Computed values

[transition-state theory on rev-vdW-DF2//r²SCAN+rVV10] bare (100) face of TiN, reaction [C6H6N]* + ZnEt2 → Et* + [C6H6N]ZnEt (ZnEt2 = diethylzinc) at a full inhibitor layer of aniline (bound by aniline → C6H6N* + ½ H2; 4.5 per nm²), lateral cell area 1.78 nm², under 10 Pa of gas (remark: not checked against measurements; from a constrained structure, not a true saddle; with estimated vibrations): Arrhenius activation energy of the reaction from the adsorbed state (250 °C) = 2.19 eV, log10 of the rate constant of the reaction from the adsorbed state in s⁻¹ (250 °C) = -7.8, log10 of the reverse rate constant in s⁻¹ (250 °C) = 12.6, log10 of the reaction probability per collision (250 °C) = -22.2
[transition-state theory on optB88-vdW//r²SCAN+rVV10] bare (100) face of TiC, reaction [C4H9S]* + Ru(EtCp)2 → EtCp* + [C4H9S]Ru(EtCp) (Ru(EtCp)2 = bis(ethylcyclopentadienyl)ruthenium) at a full inhibitor layer of butanethiol (bound by BuSH → C4H9S* + H*; 2.5 per nm²), lateral cell area 1.21 nm², under 10 Pa of gas (remark: not checked against measurements; from a constrained structure, not a true saddle; with estimated vibrations): Arrhenius activation energy of the reaction from the adsorbed state (250 °C) = 3.25 eV, log10 of the rate constant of the reaction from the adsorbed state in s⁻¹ (250 °C) = -18.2, log10 of the reaction probability per collision (250 °C) = -25.2
[transition-state theory on HSE06-D3(BJ)//r²SCAN+rVV10] non-crystalline HfO₂ with 6.7 surface OH groups per square nanometer, reaction [C2H5S2]* + HfCl4 → Cl* + [C2H5S2]HfCl3 at a full inhibitor layer of 1,2-ethanedithiol (bound by ethanedithiol + OH* → C2H5S2* + H2O; 3.3 per nm²), lateral cell area 1.19 nm², under 10 Pa of gas (remark: not checked against measurements; an unconfirmed saddle; one patch of a glass that a learned potential made; with estimated vibrations): Arrhenius activation energy of the reaction from the adsorbed state (250 °C) = 0.53 eV, log10 of the rate constant of the reaction from the adsorbed state in s⁻¹ (250 °C) = 8.0, log10 of the reverse rate constant in s⁻¹ (250 °C) = 6.5, log10 of the reaction probability per collision (250 °C) = -0.2
[transition-state theory on HSE06-D3(BJ)//r²SCAN+rVV10] non-crystalline SiO₂ with 4.1 surface OH groups per square nanometer, reaction O-H* + GaMe3 → O-GaMe2* + CH4 (GaMe3 = trimethylgallium) at a full inhibitor layer of (dimethylamino)trimethylsilane (bound by SiMe3(NMe2) + H* → SiC3H9* + C2H7N; 2.8 per nm²), lateral cell area 1.45 nm², under 10 Pa of gas (remark: not checked against measurements; one patch of a glass that a learned potential made; the slab has a lower form; with estimated vibrations): Arrhenius activation energy of the reaction from the adsorbed state (250 °C) = 1.62 eV, log10 of the rate constant of the reaction from the adsorbed state in s⁻¹ (250 °C) = -6.6, log10 of the reverse rate constant in s⁻¹ (250 °C) = -6.9, log10 of the reaction probability per collision (250 °C) = -18.7
[transition-state theory on r²SCAN+rVV10] clean Cu(110) surface, reaction Ru(tmm)(CO)3 → Ru(tmm)(CO)2* + CO* (Ru(tmm)(CO)3 = tricarbonyl(trimethylenemethane)ruthenium) at a full inhibitor layer of aniline (bound by aniline → C6H6N* + ½ H2; 3.7 per nm²), lateral cell area 1.08 nm², under 10 Pa of gas (remark: not checked against measurements; from a constrained structure, not a true saddle; with estimated vibrations): Arrhenius activation energy of the reaction from the adsorbed state (250 °C) = 1.16 eV, log10 of the prefactor of the reaction from the adsorbed state in s⁻¹ (250 °C) = 12.5, log10 of the rate constant of the reaction from the adsorbed state in s⁻¹ (250 °C) = 1.3, log10 of the reverse rate constant in s⁻¹ (250 °C) = 6.3, log10 of the forward rate per site in s⁻¹, ignoring the reverse reaction (250 °C) = -6.9
[transition-state theory on HSE06-D3(BJ)//r²SCAN+rVV10] amorphous Al₂O₃ (7.2 OH per nm²) after chemisorption of (ethylcyclopentadienyl)(dimethylpentadienyl)ruthenium as O-Ru(EtCp)* at O-H* sites with release of Hdmpd, reaction Ru(EtCp)* + H2 → RuH(EtCp)* + H* (with that H on an atom that held the fragment), lateral cell area 1.11 nm², under 10 Pa of gas (remark: not checked against measurements; a bond of the adsorbed molecule is much longer than in the gas; one patch of a glass that a learned potential made; the slab has a lower form): Arrhenius activation energy of the reaction from the adsorbed state (250 °C) = 0.84 eV, log10 of the rate constant of the reaction from the adsorbed state in s⁻¹ (250 °C) = 5.0, log10 of the forward rate per site in s⁻¹, ignoring the reverse reaction (250 °C) = -4.6
[transition-state theory on r²SCAN+rVV10] bare W(110), reaction Hf(NMe2)4 → C8H23HfN4* + H* (by C-H scission; Hf(NMe2)4 = tetrakis(dimethylamido)hafnium) at a full inhibitor layer of benzoic acid (bound by PhCOOH → C7H5O2* + ½ H2; 2.0 per nm²), 1.48 nm² cell, gas at 10 Pa (remark: not checked against measurements; with estimated vibrations): Arrhenius activation energy of the reaction from the adsorbed state (250 °C) = 0.69 eV, log10 of the prefactor of the reaction from the adsorbed state in s⁻¹ (250 °C) = 8.5, log10 of the rate constant of the reaction from the adsorbed state in s⁻¹ (250 °C) = 1.9, log10 of the reverse rate constant in s⁻¹ (250 °C) = 3.8, log10 of the reaction probability per collision (250 °C) = -9.6
[transition-state theory on optB88-vdW//r²SCAN+rVV10] clean Mo(110) surface, reaction InCp → In* + C5H5* (InCp = (cyclopentadienyl)indium) at a full inhibitor layer of (dimethylamino)trimethylsilane (bound by SiMe3(NMe2) → SiC5H14N* + ½ H2; 2.0 per nm²), less one molecule per cell,, lateral cell area 1.54 nm², under 10 Pa of gas (remark: not checked against measurements; with estimated vibrations): Arrhenius activation energy of the reaction from the adsorbed state (250 °C) = 0.22 eV, log10 of the rate constant of the reaction from the adsorbed state in s⁻¹ (250 °C) = 11.0, log10 of the reverse rate constant in s⁻¹ (250 °C) = 6.7, log10 of the reaction probability per collision (250 °C) = 0.0
[transition-state theory on rev-vdW-DF2//r²SCAN+rVV10] bare Pt(111), reaction Ru(EtCp)(dmpd) → C14H19Ru* + H* (by C-H scission; Ru(EtCp)(dmpd) = (2,4-dimethylpentadienyl)(ethylcyclopentadienyl)ruthenium), 1.07 nm² cell, gas at 10 Pa (remark: this method missed its lab check on sticking probabilities; a higher saddle may lie on the way; crowded by its periodic images; its electronic state is in doubt; the adsorbed molecule has a nearly broken bond): Arrhenius activation energy of the reaction from the adsorbed state (250 °C) = 0.80 eV, log10 of the rate constant of the reaction from the adsorbed state in s⁻¹ (250 °C) = 6.1
[transition-state theory on r²SCAN+rVV10] bare (110) face of NiAl, reaction MoF6 → MoF5* + F*, lateral cell area 0.92 nm², under 10 Pa of gas (remark: this method missed its lab check on sticking probabilities; a higher saddle may lie on the way; a lower path may exist; other bonds change too; the adsorbed molecule has a nearly broken bond): Arrhenius activation energy of the reaction from the adsorbed state (250 °C) = 0.04 eV, log10 of the prefactor of the reaction from the adsorbed state in s⁻¹ (250 °C) = 12.9, log10 of the rate constant of the reaction from the adsorbed state in s⁻¹ (250 °C) = 12.6
[transition-state theory on optB88-vdW//r²SCAN+rVV10] clean Ru(0001) surface, reaction SiH(NMe2)3 → Si(NMe2)3* + H* (SiH(NMe2)3 = tris(dimethylamino)silane) at a full inhibitor layer of butanethiol (bound by BuSH → C4H9S* + ½ H2; 5.7 per nm²), lateral cell area 1.57 nm², under 10 Pa of gas (remark: not checked against measurements; from a constrained structure, not a true saddle; the inhibitors move aside, over an unknown barrier; with estimated vibrations): Arrhenius activation energy of the reaction from the adsorbed state (250 °C) = 6.02 eV, log10 of the rate constant of the reaction from the adsorbed state in s⁻¹ (250 °C) = -47.6, log10 of the reaction probability per collision (250 °C) = -60.1
[transition-state theory on HSE06-D3(BJ)//r²SCAN+rVV10] amorphous TiO₂ (4.1 OH/nm²) after O-H* + RuCp2 → O-Ru(C₅H₅)* + CpH, reaction Ru(C5H5)* + H2 → RuH(C5H5)* + H* (with that H on an atom that held the fragment), lateral cell area 1.46 nm², under 10 Pa of gas (remark: not checked against measurements; a lower path may exist; includes a rearrangement of the surface; one patch of a glass that a learned potential made): Arrhenius activation energy of the reaction from the adsorbed state (250 °C) = 1.14 eV, log10 of the rate constant of the reaction from the adsorbed state in s⁻¹ (250 °C) = 1.9, log10 of the forward rate per site in s⁻¹, ignoring the reverse reaction (250 °C) = -5.4
[transition-state theory on rev-vdW-DF2//r²SCAN+rVV10] amorphous MoO₃ with an OH density of 4.1 nm⁻², as a model of native Mo oxide, reaction O-H* + Ru(EtCp)2 → O-Ru(EtCp)* + EtCpH (Ru(EtCp)2 = bis(ethylcyclopentadienyl)ruthenium) at a full inhibitor layer of butanethiol (bound by BuSH + OH* → C4H9S* + H2O; 4.1 per nm²), less one molecule per cell,, lateral cell area 1.46 nm², under 10 Pa of gas (remark: not checked against measurements; a spectator ligand has slipped on or left its metal; from a constrained structure, not a true saddle; one patch of a glass that a learned potential made; with estimated vibrations): Arrhenius activation energy of the reaction from the adsorbed state (250 °C) = 2.04 eV, log10 of the rate constant of the reaction from the adsorbed state in s⁻¹ (250 °C) = -6.4, log10 of the reaction probability per collision (250 °C) = -17.2
[transition-state theory on rev-vdW-DF2//r²SCAN+rVV10] a-Si₃N₄ with an areal density of 4.3 per nm² for NH₂ and 4.3 per nm² for NH, reaction [C5H7O2]* + Mo(C6H6)2 → [C5H7O2]Mo(C6H6)* + C6H6 at a full inhibitor layer of acetylacetone (enol) (bound by Hacac + NH2* → C5H7O2* + NH3; 3.4 per nm²), lateral cell area 1.16 nm², under 10 Pa of gas (remark: not checked against measurements; from a constrained structure, not a true saddle; its edge-sharing tetrahedra may be unusually reactive; one patch of a glass that a learned potential made; the slab has a lower form; the top may be a constrained point on the way into the layer; with estimated vibrations): Arrhenius activation energy of the reaction from the adsorbed state (250 °C) = 1.63 eV, log10 of the rate constant of the reaction from the adsorbed state in s⁻¹ (250 °C) = -3.5
[transition-state theory on ωB97M-V//r²SCAN+rVV10] OH/H-terminated Si₀.₅Ge₀.₅(100) (Si-OH and Ge-H on every dimer, alternating from side to side along the row), reaction Ge-H* + Ru(EtCp)2 → Ge-Ru(EtCp)* + EtCpH (Ru(EtCp)2 = bis(ethylcyclopentadienyl)ruthenium) at a full inhibitor layer of (dimethylamino)trimethylsilane (bound by SiMe3(NMe2) + H* → SiC3H9* + C2H7N; 3.3 per nm²), lateral cell area 1.22 nm², under 10 Pa of gas (remark: not checked against measurements; a structure isn't fully relaxed; from a constrained structure, not a true saddle; one random arrangement of the alloy; with estimated vibrations): Arrhenius activation energy of the reaction from the adsorbed state (250 °C) = 6.71 eV, log10 of the rate constant of the reaction from the adsorbed state in s⁻¹ (250 °C) = -51.2, log10 of the reaction probability per collision (250 °C) = -64.3
[transition-state theory on rev-vdW-DF2//r²SCAN+rVV10] a-WO₃ surface (4.1 OH nm⁻²) representing the native oxide of tungsten, reaction O-H* + Si(nPr)(OMe)3 → O-Si(nPr)(OMe)2* + MeOH (Si(nPr)(OMe)3 = trimethoxy(propyl)silane), lateral cell area 1.46 nm², under 10 Pa of gas (remark: this method missed its lab check on sticking probabilities; a higher saddle may lie on the way; an approximate top, which may be no true saddle; one patch of a glass that a learned potential made; with estimated vibrations): Arrhenius activation energy of the reaction from the adsorbed state (250 °C) = 0.76 eV, log10 of the rate constant of the reaction from the adsorbed state in s⁻¹ (250 °C) = 3.9, log10 of the reverse rate constant in s⁻¹ (250 °C) = 0.4, log10 of the reaction probability per collision (250 °C) = -6.1
[transition-state theory on r²SCAN+rVV10] native cobalt oxide, modelled as wurtzite CoO(0001) with 5.7 bridging OH/nm², reaction Ru(tmm)(CO)3 → C7H5O3Ru* + H* (by C-H scission, and then H2O leaves to the gas; Ru(tmm)(CO)3 = tricarbonyl(trimethylenemethane)ruthenium) at a full inhibitor layer of aniline (bound by aniline + OH* → C6H6N* + H2O; 3.6 per nm²), lateral cell area 1.40 nm², under 10 Pa of gas (remark: not checked against measurements; an upper limit; from a constrained structure, not a true saddle; with estimated vibrations): Arrhenius activation energy of the reaction from the adsorbed state (250 °C) = 1.82 eV, log10 of the prefactor of the reaction from the adsorbed state in s⁻¹ (250 °C) = 12.9, log10 of the rate constant of the reaction from the adsorbed state in s⁻¹ (250 °C) = -4.6, log10 of the reaction probability per collision (250 °C) = -16.5
[transition-state theory on optB88-vdW//r²SCAN+rVV10] disordered RuO2 layer on Ru(0001), with 3.8 OH per nm² (a model of ruthenium's native oxide), reaction C2H3O2* + H2 → AcOH + H* at a full inhibitor layer of acetic acid (bound by AcOH + OH* → C2H3O2* + H2O; 3.8 per nm²), 1.57 nm² cell, gas at 10 Pa (remark: r2SCAN+rVV10 missed its lab check on layers' densities and losses; its electronic state is in doubt; one patch of a glass that a learned potential made): Arrhenius activation energy of the reaction from the adsorbed state (250 °C) = 0.77 eV, log10 of the rate constant of the reaction from the adsorbed state in s⁻¹ (250 °C) = 4.9, Arrhenius activation energy of desorption of the gaseous product (250 °C) = 0.63 eV, log10 of the rate constant of desorption of the gaseous product in s⁻¹ (250 °C) = 12.4, log10 of the reaction probability per collision (250 °C) = -11.0
[transition-state theory on r²SCAN+rVV10] hydrogen-terminated silicon (110) surface with one H atom on each topmost Si, reaction Si-H* + Hf(NEtMe)4 → Si-Hf(NEtMe)3* + HNEtMe (Hf(NEtMe)4 = tetrakis(ethylmethylamido)hafnium), lateral cell area 1.25 nm², under 10 Pa of gas (remark: this method missed its lab check on sticking probabilities; a higher saddle may lie on the way; crowded by its periodic images): Arrhenius activation energy of the reaction from the adsorbed state (250 °C) = 0.72 eV, log10 of the prefactor of the reaction from the adsorbed state in s⁻¹ (250 °C) = 12.3, log10 of the rate constant of the reaction from the adsorbed state in s⁻¹ (250 °C) = 5.3
[transition-state theory on optB88-vdW//r²SCAN+rVV10] clean Ir(111) surface, reaction MoCl5 → MoCl4* + Cl* at a full inhibitor layer of (dimethylamino)trimethylsilane (bound by SiMe3(NMe2) → SiC5H14N* + ½ H2; 1.9 per nm²), less one molecule per cell,, lateral cell area 1.59 nm², under 10 Pa of gas (remark: not checked against measurements; with estimated vibrations): Arrhenius activation energy of the reaction from the adsorbed state (400 °C) = 0.32 eV, log10 of the rate constant of the reaction from the adsorbed state in s⁻¹ (400 °C) = 10.8, log10 of the reverse rate constant in s⁻¹ (400 °C) = 10.0, log10 of the forward rate per site in s⁻¹, ignoring the reverse reaction (400 °C) = 4.1